Simulation summary

HSE06-D3(BJ)//r²SCAN+rVV10 run on amorphous SiO₂ with 4.1 OH/nm², reaction O-H* + Ir(acac)3 → O-Ir(acac)2* + Hacac (Ir(acac)3 = tris(acetylacetonato)iridium) at a full inhibitor layer of (dimethylamino)trimethylsilane (bound by SiMe3(NMe2) + H* → SiC3H9* + C2H7N; 2.8 per nm²), less one molecule per cell,, surface cell area 1.45 nm² (remark: not checked against measurements; from a constrained structure, not a true saddle; one patch of a glass that a learned potential made; the slab has a lower form; the top may be a constrained point on the way into the layer) finished: transition-state energy (relative to the separated reactants) = 1.30 eV
DFT (r2SCAN) run on Al₃Zr (space group I4/mmm, #139), V_Al–V_Zr complex, Al3Zr-type structure (remark: this method missed its lab check on diffusion in compounds; a lower path may exist) finished: migration barrier (in the basal plane) = 2.23 eV, activation energy of diffusion, formation plus migration (in the basal plane, stoichiometric crystal at 300 °C) = 5.30 eV, migration barrier counted from the lowest metastable state on its path (in the basal plane) = 2.16 eV, migration barrier (along c) = 2.96 eV, activation energy of diffusion, formation plus migration (along c, stoichiometric crystal at 300 °C) = 6.02 eV, migration barrier counted from the lowest metastable state on its path (along c) = 2.62 eV
rev-vdW-DF2 run on Cu_2/α-MoO₃(010) (clean surface), most stable configuration found, no reaction with the surface (remark: the same calculation in r2SCAN+rVV10 missed its lab check; may include a change of the surface itself) finished: binding energy per atom against isolated adatoms (positive if bound) = 0.07 eV, energy to detach one atom as an isolated adatom = 0.14 eV, energy per atom relative to the bulk metal = 0.81 eV, binding energy per atom against free atoms (positive if bound) = 2.78 eV
DD-PBE0 on HSE06 geometries run on 4H-CSi (space group P6₃mc, #186), point defect Cl_C, 4H polytype, charge +2, spin 1/2, on the hexagonal site of C, about Cs symmetry, nucleus: Cl with 4 Si at 2.26 to 2.50 Å, part of the defect, 2.5 Å from the atom with the most spin (remark: the isotropic part lacks core polarization) finished: isotropic ³⁵Cl hyperfine coupling a = 70.8 MHz, axial ³⁵Cl hyperfine coupling b (A∥ = a + 2b) = 1.78 MHz
DFT (r2SCAN) run on cubic Y2O3 (space group Ia-3), Ga migration by the interstitial mechanism, path: the lowest for long-range travel, charge +1 (remark: a rival form or path lies close; not checked against measurements) finished: migration barrier at a hydrostatic volume change of -1.5% = 0.615 eV, migration barrier at a hydrostatic volume change of +1.5% = 0.456 eV, migration barrier at -2% biaxial strain in the (001) plane in the most favourable orientation = 0.502 eV, migration barrier at +2% biaxial strain in the (001) plane in the most favourable orientation = 0.314 eV, migration barrier at -1% strain under uniaxial stress along [110] in the most favourable orientation = 0.570 eV, migration barrier at +1% strain under uniaxial stress along [110] in the most favourable orientation = 0.537 eV
LAK run on ZrRuAs (space group P-62m), r2SCAN structure finished: mean Fermi velocity = 2.67 ×10⁵ m/s
RPBE ΔSCF on r²SCAN+rVV10 geometries run on O(2×2)/Ru(0001) surface with hcp-site O at 1/4 ML coverage, O atom (bonded to C, and to Ru of the surface) of intact adsorbed EtCOOH, surface concentration Γ = 0.99 nm⁻² (remark: its lab check passed, but had no case like this) finished: core-level O 1s binding energy (from the Fermi level, calibrated to one measured line) = 532.03 eV
r²SCAN+rVV10 run on SiCl2 adsorbed on hydroxylated α-Al2O3(0001), with 15.3 bridging OH per nm², coverage 0.73 per nm², intact finished: net Bader charge on the adsorbate = 0.07 e, vacuum level shift on adsorption = 1.15 eV